According to PBEsol, zinc telluride (ZnTe) in Cmcm (on the lattice of FeTe) has an average DOS within approximately ±0.4 eV of the Fermi level of 0.226 states/eV per atom.
According to LDA, Cu2NbN2Br in P-6m2 (+1.5% biaxial strain in the (10-10) plane) has a lattice parameter c of 9.274 Å, a crystal density of 7.119 g/cm3, an average distance from each atom to its closest neighbor of 2.108 Å, a minimum first-shell distance around Br of 2.413 Å, a first-shell Br bond distance (max.) of 2.413 Å and a strain component in the direction normal to (10-10) of -1.037 %.
At the rVV10 level, calcium tin zinc selenide (CaSn2ZnSe4) in P4mm (at 2 GPa) shows a V/N of 25.6 Å^3/atom.
At the PBEsol level, L12 LaSn3 (+0.75% uniaxial strain along [001]) (remark: without LO-TO splitting) shows a highest Γ-point phonon frequency of 147 cm⁻¹.
Experiment gives CdS (P63mc) at ambient pressure an electronic permittivity of 5.24. Experiment gives CdS (greenockite, P63mc) at ambient pressure a refractive index of 2.506 (at 589 nm). According to PBE, wurtzite CdS in P63mc (at 1 GPa) (remark: doubtful) has an average high-frequency dielectric constant of 6.126 and a long-wavelength refractive index n_∞ averaged over polarisation directions of 2.475.
According to PBE, GeTiO4 in P-421m (+1.6% biaxial strain in the (001) plane) has a harmonic mean of the directional hole effective masses of 1.898 m_e, a strain energy per atom of 4.612 meV per atom and a mean in-plane stress σ_∥ (positive = tensile) of 4.733 GPa.
According to MEAM (force field), intermetallic Fe3Co2Ni in P4/mmm has an isotropic shear modulus μ (Hill approximation) of 65.73 GPa, a modulus of elasticity (Hill average) of 177.8 GPa, a C11 of 228.4 GPa, a C12 of 187.7 GPa, a C13 of 189.7 GPa and a C33 of 222.0 GPa.
At the HSE03 level, ordered In0.4Al0.6Bi in R3m shows a theoretical bandgap energy of 0.00 eV.